Simulation summary

A neutral S vacancy (site 2 of 2) in Zn5S2SeTe2 (R3m) (40-atom cell, from the pure elements) was studied in PET-OMAD-S (machine-learned potential), where its defect formation energy equals 3.53 eV.

A substitutional titanium impurity (Ti_{Ge}) in germanium (Ge) (P-3m1) (substituted fraction x = 1/36) was studied in r2SCAN50, where its calculated largest energy gap near the Fermi level equals 3.015 eV and its calculated occupied-unoccupied gap equals 3.015 eV.

GaSiO3 (P-31m) was studied in HSE06, where its calculated bandgap equals 5.41 eV.

A (100) film of Mo2CoB2 (about 11 Å thick, with Ni for the outermost Co) was studied in r2SCAN, where its density of electronic states g(E) within roughly 0.2 eV on either side of the Fermi level equals 0.610 states/eV per atom.

InZrSeS (R3m) was studied in LDA, where its density of electronic states g(E) within roughly 0.4 eV on either side of the Fermi level equals 0.425 states/eV per atom.

Antimony on the tellurium site (Sb_{Te}) in Cd7S3Se2Te2 (Imm2) (substituted fraction x = 1/4) was studied in HSE06 (remark: doubtful), where its M_tot per cell equals 0.000 Bohr magnetons and its highest spin moment of any atom equals 0.000 Bohr magnetons.

A neutral vacancy on the tellurium sublattice (V_{Te}) (next to 4 Cd) in HgCd5Se4Te2 (P3m1) (36-atom supercell) was studied in r2SCAN, where its mean outward displacement of first-shell atoms from the defect site equals -0.397 Å and its largest displacement magnitude among host-lattice atoms equals 0.709 Å.

Mg substituting for Y in YSi2 (P6/mmm) (1 in 8) was studied in r2SCAN, where its density of electronic states g(E) within roughly 0.4 eV on either side of the Fermi level equals 0.486 states/eV per atom.

A (100) slab of PtY5Se4 (I4/mmm) (6.0 Å thick film) was studied in HSE06, where its E_vac − EF equals 2.95 eV.

Within HSE06, YMnFeSi2 (I-4m2) is found to have a net magnetization of 1.07 μ_B/atom.

A (010) slab of strontium peroxide (SrO2) (Immm) (10.9 Å thick film) was studied in HISS, where its ionization potential (IP) equals 5.35 eV.

A (11-20) slab of InZnF6 (R-3) (10.5 Å thick film) was studied in HSE06 (remark: doubtful: it includes the strain energy of another functional's geometry), where its surface energy σ equals 0.36 J m-2.

Within HSEsol, cubic niobium monocarbide is found to have a density of electronic states g(E) within roughly 0.4 eV on either side of the Fermi level of 0.289 states/eV per atom.

Within PET-OMAD-S (machine-learned potential), Zr4Pt2Pd2Al3Ga (Imm2) is found to have a cell volume per atom of 16.8 A^3/atom.

Within r2SCAN, a neutral vacancy on the oxygen sublattice (V_{O}) in MgSr3O (Pm-3m) (pure-element reservoirs, 40-atom supercell) (remark: doubtful) is found to have a defect formation energy of 6.08 eV.

A (100) slab of ordered Ta0.5Nb0.5C (P4/nmm) (6.3 Å thick film) was studied in PBEsol, where its density of electronic states g(E) within roughly 0.2 eV on either side of the Fermi level equals 0.420 states/eV per atom.